Simulation summary

Cl at a vacancy of Al near Al on Li's site in Al3 Li1 (space group Pm-3m) was studied in DFT (PBEsol) (remark: not checked against measurements; may not be converged with the cell's size), where its formation energy relative to that of off-center Cl on Li's site equals -0.81 eV.